{"formula": "OH-terminated α-cristobalite SiO₂(101) with 4.9 single Si-OH groups per nm²", "case": "band of the antisymmetric Si-O stretch of O bonded to two Si (one mode per cell) at the reacting site after the step O-SiMe3* + SiH2Cl2 → O-SiH2Cl* + SiMe3Cl (earlier: SiMe3(NMe2) binds at O-H and loses NMe2 as HNMe2), 1.6 nm² cell", "xc": "DFT (PBEsol)", "remark": "not checked against measurements; the product may have lower forms; rough, from few k-points", "per-cell infrared absorption intensity summed over x and y in the surface plane [km/mol]": 92}